Au4Mg3Y2 (P-3m1, No. 164), (10-10) surface, 16.4 Å film by MS0 (remark: doubtful: the cells may differ in a second way, such as a distortion that only some of them made, so their differences needn't come from the stated change) → density of states within about 0.2 eV of the Fermi level 0.516 states/eV per atom
Nb2Se (P4/nmm, No. 129) by r2SCAN+D3(BJ) → density of states within about 0.2 eV of the Fermi level 0.581 states/eV per atom
HfPdCuGa (F-43m) by r2SCAN → density of states within about 0.2 eV of the Fermi level 0.335 states/eV per atom, mean Fermi velocity 5.478 10⁵ m/s
Au2BiSn (P-6m2, No. 187), (11-20) surface, 4.5 Å film by r2SCAN+SOC → density of states within about 0.2 eV of the Fermi level 0.355 states/eV per atom
PdSr2, (001)-cut slab, about 10 Å thick, with La for the outermost Sr by PBEsol+SOC → density of states within about 0.2 eV of the Fermi level 0.931 states/eV per atom
Ag3Au4In2, (001)-cut slab, about 8 Å thick (on the ordered crystal's own axes) by SG4 (remark: doubtful) → density of states within about 0.2 eV of the Fermi level 0.391 states/eV per atom
ZrPtZn2 (F-43m), (110) surface, 4.5 Å film by LDA → density of states within about 0.2 eV of the Fermi level 0.980 states/eV per atom
RuTa3W2 (P4/mmm, No. 123) by vdW-DF2 → density of states within about 0.2 eV of the Fermi level 0.572 states/eV per atom
AsScSr (P4/nmm, No. 129), (1 0 0) surface, 19.1 Å film by r2SCAN+D3(BJ)-ATM → density of states within about 0.2 eV of the Fermi level 0.715 states/eV per atom
Sc3CP (Cmcm), (110) surface, 10.0 Å film by AM05 → density of states within about 0.2 eV of the Fermi level 0.970 states/eV per atom
Ru2SiW, (110)-cut slab, about 8 Å thick (on the ordered crystal's own axes), with Co for the outermost Ru by HSE06 → density of states within about 0.2 eV of the Fermi level 0.401 states/eV per atom
Y3NiIn2Ga3 (P-62m), (10-10) surface, 6.1 Å film by HSE06 → density of states within about 0.2 eV of the Fermi level 0.636 states/eV per atom